Computed values

Calculations on a Cl atom (bonded to Si, and to Hf of the surface) of intact adsorbed SiCl4 on amorphous HfO2 with a surface fluorine density of 6.7 nm⁻² (θ = 0.84 nm⁻²) with PBEsol ΔSCF on r2SCAN+rVV10 geometries (remark: not checked against measurements; one small patch, and a learned potential made the glass; the surface is metastable, as it has a lower form; at best metastable, as a reacted form is lower) yield a Cl 2p3/2 BE shift (reference: Cl attached to Si in SiCl4 vapor) of -0.16 eV.
Calculations on a Cl atom (in Cl2Hf; bonded to Hf; one of 2 alike) of the adsorbed product of the step O-H* + O-HfCl3* → (O)2HfCl2* + HCl (earlier: HfCl4 binds at O-H and loses Cl as HCl) on hydroxylated α-Al2O3(0001) termination with 15.3 μ-OH/nm² (θ = 0.73 nm⁻²) with HSE06 ΔSCF on r2SCAN+rVV10 geometries (remark: not checked against measurements; the product may have lower forms) yield a Cl 2p3/2 BE shift (reference: Cl attached to Hf in HfCl4 vapor) of -3.48 eV.
With PBEsol ΔSCF on r2SCAN+rVV10 geometries, we obtain for a Cl atom (bonded to Ta; Cl-Ta 2.25 Å; one of 2 alike) of intact adsorbed TaCl5 on unpassivated silicon (100) in the p(2×2) tilted-dimer structure (θ = 0.85 nm⁻²) (remark: not checked against measurements; partly dissociated, with a bond stretched by over 18%; at best metastable, as a reacted form is lower; less sure, as electrons probably drifted into a level that the hole pulls down) a Cl 2p3/2 CLS relative to gas-phase TaCl5 (Cl bonded to Ta, averaged over 5 atoms) of -1.41 eV.